When Ni$_4$Pd$_3$Pt in I4/mmm, #139 is calculated with PBEsol, the average volume per atom is 12.7 Å^3/atom. We ran PBEsol on MnSn$_2$ in I4/mcm, #140 (+0.8% axial strain in the [001] direction) and found that its average Poisson strain is -0.171 %. When Ni12AlP3 in P4/mmm is calculated with r²SCAN+rVV10, the average volume per atom is 10.4 Å^3/atom. We ran optB88-vdW on NbO$_{10}$Ta$_3$ in Cm, #8 (at p = 4 GPa) (remark: doubtful) and found that its m$_e$* is 0.45 m₀. We ran r2SCAN on Hf4TiAl3 in Fmmm (+1.5% biaxial strain in the (001) plane) and found that its maximum first-shell Ti–neighbour separation r$_{max}$ is 3.124 Å and its lattice strain perpendicular to the (001) planes is -1.544 %. When Cl$_{10}$H$_6$Pb$_4$Si$_4$ in P-1, #2 is calculated with HLE17, the calculated energy band gap is 2.22 eV. When CrMoN$_4$V$_2$ in P3m1, #156 (P3m1 atomic arrangement with 4% mixed pairs) is calculated with PBEsol, the E$_f$ is -1.02 eV atom⁻¹. When YPd in Pm-3m is calculated with mBEEF, the average volume per atom is 21.5 Å^3/atom.